DFT results

Crystal, Case, Functional, Remark, Cation–anion polar displacement along the film normal in cation plane 2 [Å], Cation–anion polar displacement along the film normal in cation plane 3 [Å], Cation–anion polar displacement along the film normal in cation plane 4 [Å], Cation–anion polar displacement along the film normal in cation plane 5 [Å], Cation–anion polar displacement along the film normal in cation plane 6 [Å], Cation–anion polar displacement along the film normal in cation plane 7 [Å]
(001)-oriented polar orthorhombic Hf0.5Zr0.5O2 (space group Pca2_1) between short-circuited titanium-terminated TiN(111) electrodes, "8 cation planes thick, ordered alloy, rock-salt TiN strained to fit the film, abrupt single-domain model, polarization counted from cubic fluorite, with 1/2 F added for each outermost cation at its top interface, polarized toward the top interface, planes counted from the interface that the polarization points away from", r2SCAN+rVV10, not checked against measurements, 0.27, 0.28, 0.28, 0.28, 0.28, 0.28